Q: What does the study of adsorption in BEEF-vdW (on RPBE's structures) give for the (001) surface plane of Bi3AuPd (P2_1/m) (slab: large)?
A: The σ_BEEF-vdW(ΔE_ads(H)) is 0.10 eV, the standard deviation σ_BEEF of the binding energy of adsorbed CO is 0.23 eV and the σ_BEEF-vdW(ΔE_ads(H) − ΔE_ads(CO)) is 0.22 eV.

Q: What does DFT-r2SCAN give for Tc7Np4Ge6 (Im-3m)?
A: The atomic volume is 17.1 Å^3/atom.

Task: estimate the DFT-r2SCAN result for WMg3O6 (Pa-3).
Answer: theoretical VBM–CBM gap 4.07 eV

Task: estimate the DFT-r2SCAN result for MnLiS2 (C2/m) (remark: the magnetic order is undecided).
Answer: net magnetic moment μ 0.00 Bohr magnetons per atom

Q: What does DFT-HSE06 give for Ca3V12O29(BO3) (P1)?
A: The theoretical VBM–CBM gap is 1.95 eV.

Task: estimate the r2SCAN+U result for Cs9K3Mn2W4O24 (P-3m1) (remark: the magnetic order is undecided).
Answer: net magnetic moment μ 0.05 Bohr magnetons per atom

Q: What does DFT-r2SCAN give for KGaO2 (Pbca)?
A: The formation energy from the elements is -2.05 eV per atom.

Task: estimate the r2SCAN+rVV10 result for MgCd3Te4 (P-43m).
Answer: atomic volume 34.3 Å^3/atom